First-principles data

We ran r2SCAN+rVV10 on Ba2PtGeBN (Imm2) and found that its density is 6.61 g/cm³, its energy above competing phases is 88 meV/atom, its cohesive energy is 5.24 eV/atom and its states at Fermi level is 0.35 per eV per atom.